Simulation summary

formula  space group  system  functional  remark  highest stable charge [e]
wurtzite GaN  P63mc  Mn on Ga's site next to interstitial Ga  HSE06  Mn_Ga–Ga_i(+2) has rearranged away from the named sites; shallow levels aren't counted  2
monoclinic ZrO2  P21/c  Nb on Zr's site next to interstitial O  HSE06  shallow levels aren't counted  2